Calculated properties

HSE06+D3 predicts that C4 Cl4 S3 (space group P-1, #2) (under 1 GPa) has a theoretical energy gap of 3.07 eV. GGA-PBEsol gives FeMnPt3Ni (space group P4mm) (at 4 GPa) (remark: not the ground state) a N(E) within ~0.2 eV of E_F of 1.341 states/eV per atom, a spin polarization near E_F of 17.67 %, a maximum spin magnetic moment on a single atom of 2.769 Bohr magnetons and an orbital moment m_orb of the most strongly magnetic element of 0.058 Bohr magnetons. HSE06+D3(BJ) gives Co1 Fe1 Se1 (space group P-3m1, #164) a N(E) within ~0.2 eV of E_F of 0.105 states/eV per atom, a spin polarization near E_F of -98.23 % and a maximum spin magnetic moment on a single atom of 3.039 Bohr magnetons. r2SCAN+D3(BJ) predicts that HfZr2S3Se3 (space group R3) has a cell parameter a of 6.429 angstrom, a c-axis lattice parameter of 18.06 angstrom, a crystallographic density D_x of 5.350 g cm⁻³, a mean NN distance of 2.583 angstrom, a shortest Se–neighbor distance in the first coordination shell of 2.666 angstrom and a longest center-to-vertex distance in the Se coordination polyhedron of 2.691 angstrom.